DFT results

We ran harmonic transition-state theory on optB88-vdW//rev-vdW-DF2 on the reaction CHCOH* → CHCO* + H* on Co(0001) (remark: the same calculation in rev-vdW-DF2 missed its lab check on barriers) and found that its log10(k1/s⁻¹), forward step, T = 200 °C is 4.6, its log10(k1/s⁻¹), forward step, T = 300 °C is 6.1, its log10(k1/s⁻¹), forward step, T = 400 °C is 7.2, its log10 of the site-normalized backward rate constant in s⁻¹ at unit coverages, 300 °C is 2.7 and its log10 of the reactive sticking probability at 300 °C is 0.0.

We ran PBEsol on r2SCAN+rVV10 geometries on rutile TiO2 with 2 P for Ti and 2 N for O in 8 formula units (lowest arrangement found, stress-free, space group C2, the ideal rutile cell's axes a ≤ b) (remark: not checked against measurements; the rutile cell is partly reconstructed) and found that its mean Born effective charge Z*aa of O is -2.26 e, its average Z*bb(O) is -2.26 e, its ⟨Z*cc⟩ of O is -3.19 e, its mean Born effective charge Z*aa of N is -2.86 e, its average Z*bb(N) is -2.86 e and its ⟨Z*cc⟩ of N is -2.95 e.

When thorium at the coincidence-lattice interface of iridium (111) with the tantalum-terminated (0001) face of WC-type TaN (one solute atom per 1.02 nm², matched at 16:13 surface cells, rotated by 13.9°, TaN strained by 2.7% and 2.7%) is calculated with PBEsol (remark: the same calculation in r2SCAN missed its lab check; an idealized interface, with no sites tried inside the TaN; the conductor would break within itself first), the Rice-Wang strengthening energy per solute atom (positive = strengthening, negative = embrittling), solute remaining on the TaN surface is -0.62 eV.

When CoCp(CO)2 adsorbed on fluorinated monoclinic HfO2(-111), with 18.3 F per nm² (coverage 0.76 per nm², intact) is calculated with RPBE-D3//r2SCAN+rVV10 (remark: not checked against measurements; the surface is metastable, as it has a lower form; a bond of the surface opens), the adsorption energy, defined as E(adsorbate/surface) − E(surface) − E(free adsorbate) is -0.52 eV.

We ran r2SCAN on HSE06 geometries on a Re-on-Ga substitution (Re_Ga) in InGaZnO4 (P2/m) (Ga and Zn ordered in rows, charge +3, spin 1/2, about Cs symmetry, nucleus: In with 6 O at 2.11 to 2.36 Å, 3.72 Å from the atom with the most spin, mean of 2 alike) (remark: the sign means little, as η is near 1) and found that its e²Qq/h of ¹¹⁵In is 178 MHz.

When Mg5Tl2 (Ibam) (r2SCAN structure, axes c < a < b) is calculated with PBEsol + Boltzmann transport with a constant mean free path (remark: not checked against measurements), the transverse Lorentz-force magnetoresistance Δρ/ρ (mean over three axes, B × MFP = 100 T nm) is 5.6 %, the transverse Lorentz-force magnetoresistance Δρ/ρ (mean over three axes, B × MFP = 1000 T nm) is 86 %, the orbital Δρ∥/ρ0 averaged over three axes at Bℓ = 100 T·nm is 3.0 % and the orbital Δρ∥/ρ0 averaged over three axes at Bℓ = 1000 T·nm is 33 %.

We ran ωB97X-D3(BJ) on gaseous SiH3(iPr)⁺ (doublet, cation of: isopropylsilane) and found that its Si partial atomic charge (Hirshfeld) is 0.52 e, its Hirshfeld charge per terminal H on the central Si atom is -0.02 e, its q_Hirshfeld(iPr) is 0.54 e, its Hirshfeld Nα − Nβ for the Si atom is 0.24, its Hirshfeld spin population on each terminal H atom bonded to the central Si is 0.02 and its Hirshfeld spin population on the isopropyl ligand is 0.70.

When a C atom (in C6H16MoN3; bonded to 3 H and N; one of 2 alike) of the adsorbed product of the step O-Mo(NtBu)2(NMe2)* → O-Mo(NtBu)(NMe2)(NH)* + Me2C=CH2 (earlier: Mo(NtBu)2(NMe2)2 binds at O-H and loses NMe2 as HNMe2) on α-cristobalite SiO2(101) with 4.9 single silanols per nm² (coverage 0.61 per nm²) is calculated with r2SCAN ΔSCF on r2SCAN+rVV10 geometries (remark: not checked against measurements; the product may have lower forms), the core-level C 1s binding-energy shift (relative to C bonded to 3 H and N in gaseous Mo(NtBu)2(NMe2)2) is 0.60 eV, the initial-state part of the C 1s shift (relative to C bonded to 3 H and N in gaseous Mo(NtBu)2(NMe2)2) is 1.03 eV and the final-state (screening) part of the C 1s shift (relative to C bonded to 3 H and N in gaseous Mo(NtBu)2(NMe2)2) is -0.43 eV.

When the etch step H2O2(g) → H2O (near the surface, with no covalent bond to it) + O (on its neighbour Si and the site's own Si), with the surface's Si-Si (the named bond) parted (the first reaction of H2O2 near the Si-Si back bond of (*Si)SiF3; once the site has reacted with 2 HF) on Si(100)-(2×1):H with one H on each dimer atom (1.18 nm² cell) is calculated with HSE06-D3(BJ)//r2SCAN+rVV10 (remark: not checked against measurements), the binding energy of the reactant on the surface before reaction (negative if bound) is -0.30 eV and the energy of reaction, separated reactants to product is -5.54 eV.

When a slab model of the orthorhombic Pca21 ZrO2 (001) surface (free-standing, 6 cation layers) (polar axis c, with 2 × (O replaced by NH) on each face per 27 Å² cell, faces named by its polarization as cut) is calculated with HSE06 on r2SCAN+rVV10 geometries (remark: not checked against measurements; the film left that phase as it relaxed, and what it became depends on the search), the area-normalized excess energy ΔE/2A (average of both faces, relative to the crystal and free NH3 and H2O at 0 K) is 2.674 J/m2 and the energy with respect to the bulk monoclinic (P21/c) phase and isolated NH3 and H2O molecules at 0 K is 805.2 meV per cation.

We ran CCSD(T)//ωB97X-D3(BJ) on the appearance of H⁺ from gaseous AlH3 under electron impact (co-products: AlH2 + 2 e⁻) (remark: not checked against measurements) and found that its 0 K thermochemical limit for the reaction is 17.20 eV.

When a Si-site vacancy (V_Si) in zinc-blende SiGe (an ordered alloy, charge -3, spin 1/2, about C2v symmetry, nucleus: Si with 4 Ge at 2.40 to 2.43 Å, 2.43 Å from the atom with the most spin, mean of 4 alike) is calculated with DD-PBE0 on HSE06 geometries, the Voronoi atomic spin population ρ is 0.022 electrons.

We ran HSE06 on r2SCAN geometries on tin on an indium site at a coherent twin boundary (CTB) on (111) in InAs (F-43m) (a rotation twin, charge +1) (remark: not checked against measurements) and found that its dopant segregation energy at the site closest to the fault plane, taken from the side of the polar fault with the lower dopant energy, negative values meaning segregation is favored is 0.011 eV and its minimum segregation energy over sites near the planar fault, for the side of the polar fault on which the defect has the lower energy, negative if bound to the fault is -0.002 eV.

We ran scalar-relativistic PBE0 on an isolated pair of neutral F and Hg atoms (lowest electronic state found, relative to the separate atoms) (remark: not checked against measurements) and found that its E_int at R = 0.25 Å is 6955.4 eV, its E_int at R = 0.3 Å is 4472.4 eV, its E_int at R = 0.35 Å is 3005.2 eV, its E_int at R = 0.4 Å is 2101.4 eV, its E_int at R = 0.45 Å is 1510.1 eV and its E_int at R = 0.5 Å is 1102.9 eV.

We ran PBEsol on r2SCAN+rVV10 geometries on a short-circuited Pt(001)/PbTiO3(001)/Pt(001) capacitor with a tetragonal P4mm film (17 cation planes thick, ending in PbO, fcc Pt strained to fit the film, abrupt single-domain model, with La in place of all the outermost cations at its top interface) (remark: not checked against measurements; carriers spilled into the film in r2SCAN+rVV10, so barriers and fields reflect a pinned band edge, not the interface; a band edge is near the Fermi level in r2SCAN+rVV10, so carriers may spill into the film) and found that its interface-averaged electron Schottky barrier in the up-polarized state minus that in the down-polarized state is -0.88 eV.

When a surface Ti atom (bonded to 3 O, and to 3 F and Mo of the adsorbate; 1.0 Å above the adsorbate-free surface's top heavy atom) beside intact adsorbed MoF6 on TiN(111) slab capped by a complete O plane in place of the next N plane, with one O–H bond per three capping O atoms (coverage 1.08 per nm²) is calculated with r2SCAN ΔSCF on r2SCAN+rVV10 geometries (remark: its lab check passed, but had no case like this; an idealized termination; may be in another magnetic state; its calibration, in a metal, may not carry over; a bond of the surface opens), the Ti 2p3/2 core-level binding energy (CLBE, Fermi-level reference, aligned to one measured peak) is 454.67 eV.